Computed values

Q: What does DFT-r2SCAN give for Sc2IrSi (Amm2)?
A: The imaginary dielectric function ε2 (interband only) at 0.5 eV is 45, the imaginary dielectric function ε2 (interband only) at 0.75 eV is 39, the imaginary dielectric function ε2 (interband only) at 1 eV is 41, the imaginary dielectric function ε2 (interband only) at 1.25 eV is 43, the imaginary dielectric function ε2 (interband only) at 1.5 eV is 32 and the imaginary dielectric function ε2 (interband only) at 2 eV is 19.

Task: estimate the DFT-r2SCAN result for As₂CaNi₂Zr (P6₃/mmc).
Answer: imaginary dielectric function ε2 (interband only) at 3 eV 8.9 and imaginary dielectric function ε2 (interband only) at 5 eV 9.1

Q: What does DFT-r2SCAN give for Ba₄O₁₂SrTa₃ (Im3̄m)?
A: The imaginary dielectric function ε2 (interband only) at 3 eV is 0.05 and the imaginary dielectric function ε2 (interband only) at 5 eV is 5.1.

Q: What does DFT-r2SCAN give for Zr2TiNi (P4mm)?
A: The imaginary dielectric function ε2 (interband only) at 3 eV is 15 and the imaginary dielectric function ε2 (interband only) at 5 eV is 10.